DFT results

When V_O in a-In-Ga-Zn-O (In:Ga:Zn = 5:1:6) (mean of 9 O sites, each with 2 In + 2 Zn nearest neighbours, EF = CBM, against ½O₂) is calculated with HSE06 (remark: a learned potential made the glass; not checked against measurements), the defect formation energy, q = +2 is 2.56 eV.

When Rh(cyclo[CCHCHCHCH])(CH₂CHCHCH₂)/Rh(211) is calculated with optB88-vdW//rev-vdW-DF2 (remark: the same calculation in rev-vdW-DF2 missed its lab check), the reaction energy of formation from solid rhodium, gaseous CH₄ and gaseous H₂ is 6.76 eV.

When fluorine substituting for oxygen in amorphous indium gallium zinc oxide (In:Ga:Zn = 1:2:1) (original site bonds O–Ga 1.84 Å, O–Zn 1.92 Å, O–In 2.10 Å, EF = E_CBM, chemical potentials from ½F₂ and ½O₂) is calculated with r2SCAN (remark: a learned potential made the glass; not checked against measurements; one site in one model; in a larger cell the conduction band may take its electrons), the defect formation energy, q = -1 is 0.59 eV.

We ran rev-vdW-DF2 on TaCp(CO)2 adsorbed on Al-terminated Al3Ta(110) (remark: this method missed its lab check; some starts fell apart, so it may be short-lived) and found that its formation energy relative to Ta(s), CH₄(g), H₂O(g) and H₂(g) is 7.29 eV.